Compound & Case & Functional & Remark & Quadrupole coupling C_Q of ¹⁷O [MHz] & Field-gradient asymmetry η \\
\hline
InGaZnO4 in the amorphous phase & O atom (bonded to 1 In and 3 Zn at 2.01 to 2.30 Å), defect-free, melt-quenched sample 7 & r2SCAN meta-GGA & such values missed their lab check; a learned potential made the glass & 2.95 & 0.75 \\